Compound, Case, Method, Remark, Result
GeO2 in the amorphous state, "reaction Ge-O + H2O → Ge-OH + H-O of one molecule with one Ge-O bond, lowest found in a search over such bonds", r2SCAN on r2SCAN+rVV10 geometries, the same calculation in r2SCAN+rVV10 missed its lab check on reaction energies; a learned potential made the glass, "energy of reaction from the separated gas molecule and glass, negative when energetically favored -0.68 eV"
decomposition of surface-bound H2O to surface-bound OH and H on Ir(111) with 9.7 coadsorbed O atoms per nm², 1.03 nm² cell, r2SCAN+rVV10//rev-vdW-DF2, "not checked against measurements; the layer rearranges into a higher form than its reference, and a lower one may exist; the search may have missed a lower arrangement of the layer", ΔrE for separately adsorbed species 0.97 eV
"amorphous Si2N2O with surface concentrations [NH2] = 1.7 nm⁻², [OH] = 3.4 nm⁻² and [NH] = 3.4 nm⁻²", "etch step (*NH)(*O)SiF2 + HCl(g) → (*O)SiClF2···*NH2 (HCl adding across the Si-N back bond; once the site has reacted with 1 HF), at the Si that starts bonded to F at 1.58, F at 1.60, O at 1.62 and N at 1.68 Å, 1.18 nm² cell", HSE06-D3(BJ)//r2SCAN+rVV10, "not checked against measurements; its edge-sharing tetrahedra may be unusually reactive; one patch of a glass that a learned potential made; one site of one small amorphous model; other bonds change too; the surface is metastable, as it has a lower form", E_rxn (product minus isolated reactants) -0.35 eV
cleavage of adsorbed cyclo[CH(SiH3)CHCHCHCH] into adsorbed cyclopentadienyl and adsorbed SiH3 on the mixed Ni/Si-terminated NiSi(111) surface, -, RPBE//rev-vdW-DF2, not checked against measurements, ΔrE for separately adsorbed species -0.74 eV
Si30C10O55H30 supercell representing OSG (SiCOH) with 1 terminal methyl per 3 Si, "reaction Si-CH3 + HCl → Si-Cl + CH4 of one molecule with one Si-CH3 bond, mean over 3 typical bonds", PBE0-D3(BJ) on r2SCAN+rVV10 geometries, the same calculation in r2SCAN+rVV10 missed its lab check on reaction energies; the glass is a bond-switching model, "final-state energy relative to the free reactant molecule and pristine glass (by-product in the gas phase, negative if exoergic) -0.95 eV"
elementary step cyclo[C(CHCH)CHCHCHCH]* → cyclo[C(CHC)CHCHCHCH]* + H* on the Co(0001) surface, -, rev-vdW-DF2, not checked against measurements, ΔrE for separately adsorbed species -0.05 eV
H-terminated Si(001)-(2×1), "reaction SnCl4(g) + H* → SnCl3* + HCl(g) (exchange with a surface group; the two bonds swap partners) at a surface Ge atom next to Ge, 2.36 nm² cell", rev-vdW-DF2//r2SCAN+rVV10, not checked against measurements; other bonds change too, "reaction energy from separated reactants to separated products -0.61 eV; reaction energy ΔE, separated reactants → adsorbed products (before desorption) -0.87 eV; E_des of the gaseous product 0.25 eV"
organosilicate glass (SiCOH) with CH3/Si = 1 (Si22C22O33H66 model), "reaction Si-O + H2 → Si-H + H-O of one molecule with one Si-O bond, at one 1.63 Å bond picked as typical, with the attacked Si bonded to 3 O and 1 C, and the leaving O to 2 Si at an angle of 133° to the bond", PBE0-D3(BJ) on r2SCAN+rVV10 geometries, the same calculation in r2SCAN+rVV10 missed its lab check on reaction energies; the glass is a bond-switching model, "energy of reaction from the separated gas molecule and glass, negative when energetically favored 1.14 eV"